Formula, Space group, Method, Remark, Largest site-resolved magnetic moment [μ_B], μ_0M_s [T], abs((N_↑ − N_↓)/(N_↑ + N_↓)) at E_F [%], Energy change from FM to the most stable non-FM ordering [meV per magnetic atom]
HfFeRh₂, "Fm-3m, no. 225", r2SCAN meta-GGA, the magnetic order is undecided, 3.39, 0.76, 71, 1.8